the gas-phase dissociative ionization e⁻ + Ir(allyl)(CO) → Ir(CO)⁺ + allyl + 2 e⁻ by ωB97M-V//ωB97X-D3(BJ) (remark: not checked against measurements; unsure, as CCSD(T) disagrees) => thermochemical threshold E_th(0 K) 11.29 eV
the gas-phase ion-pair formation e⁻ + GeF2(OH)2 → GeF(OH)2⁺ + F⁻ + e⁻ by CCSD(T)//ωB97X-D3(BJ) (remark: not checked against measurements) => thermochemical threshold E_th(0 K) 10.55 eV
the gas-phase ion-pair formation e⁻ + SnCl2(NH2) → SnCl2⁺ + NH2⁻ + e⁻ by ωB97M-V//ωB97X-D3(BJ) (remark: not checked against measurements) => thermochemical threshold E_th(0 K) 10.53 eV
dissociative attachment of a free electron to AsOBr (gas phase, products AsBr⁻ and O) by ωB97M-V//ωB97X-D3(BJ) (remark: not checked against measurements) => thermochemical threshold E_th(0 K) 3.65 eV
gas-phase DI channel e⁻ + NbOCl → 2e⁻ + NbO⁺ + Cl by CCSD(T)//ωB97X-D3(BJ) (remark: not checked against measurements; some of this molecule's thresholds have a large triples correction) => thermochemical threshold E_th(0 K) 11.62 eV
gas-phase dissociative electron attachment e⁻ + Nb(NtBu) → Nb⁻ + NtBu by CCSD(T)//ωB97X-D3(BJ) (remark: not checked against measurements; some of this molecule's thresholds have a large triples correction; an atom's spin-orbit lowering may be too small) => thermochemical threshold E_th(0 K) 4.68 eV
the gas-phase dissociative ionization e⁻ + Hf(iPr)Cl3 → Hf(iPr)Cl2⁺ (rearranged) + Cl + 2 e⁻ by PBE0-D3(BJ)//ωB97X-D3(BJ) (remark: not checked against measurements) => thermochemical threshold E_th(0 K) 11.95 eV
the gas-phase dissociative electron attachment e⁻ + InMe2(NHtBu) → InMe(NHtBu) + CH3⁻ by r²SCAN-D4//ωB97X-D3(BJ) (remark: not checked against measurements) => thermochemical threshold E_th(0 K) 2.57 eV
the gas-phase dissociative ionization e⁻ + IrCl3(NH2) → IrCl3 + NH2⁺ + 2 e⁻ by PBE0-D3(BJ)//ωB97X-D3(BJ) (remark: not checked against measurements) => thermochemical threshold E_th(0 K) 13.69 eV
the gas-phase dissociative ionization e⁻ + CH2CHO → C2H3 + O⁺ + 2 e⁻, parent molecule: vinoxy radical by CCSD(T)//ωB97X-D3(BJ) (remark: not checked against measurements) => thermochemical threshold E_th(0 K) 18.87 eV
the gas-phase ion-pair formation e⁻ + GaMe2(NEt2) → GaMe(NEt2)⁺ + CH3⁻ + e⁻ by r²SCAN-D4//ωB97X-D3(BJ) (remark: not checked against measurements) => thermochemical threshold E_th(0 K) 8.85 eV
dissociative electron ionisation of an isolated MoOBr2 molecule giving neutral MoOBr, Br⁺ and 2 outgoing electrons by r²SCAN-D4//ωB97X-D3(BJ) (remark: not checked against measurements) => thermochemical threshold E_th(0 K) 15.69 eV
gas-phase dissociative ionization e⁻ + AlF3(py) → AlF2(py)⁺ + F + 2 e⁻, py: pyridine by B2GP-PLYP-D3(BJ)//ωB97X-D3(BJ) (remark: not checked against measurements) => thermochemical threshold E_th(0 K) 12.65 eV
gas-phase dissociative ionization e⁻ + AsHEt → AsEt + H⁺ + 2 e⁻ by PBE0-D3(BJ)//ωB97X-D3(BJ) (remark: not checked against measurements) => thermochemical threshold E_th(0 K) 16.48 eV
the gas-phase ion-pair formation e⁻ + BF2Cl → BFCl⁺ + F⁻ + e⁻ by CCSD(T)//ωB97X-D3(BJ) (remark: not checked against measurements) => thermochemical threshold E_th(0 K) 11.74 eV
gas-phase dissociative electron attachment e⁻ + Fe(CO)3(CNMe) → Fe(CO)2(CNMe)⁻ + CO, CNMe: methyl isocyanide by B2GP-PLYP-D3(BJ)//ωB97X-D3(BJ) (remark: not checked against measurements; the double hybrid and the other functionals disagree; a ground state's spin is unsure; spin-contaminated; an electronic state is unsure) => thermochemical threshold E_th(0 K) 1.16 eV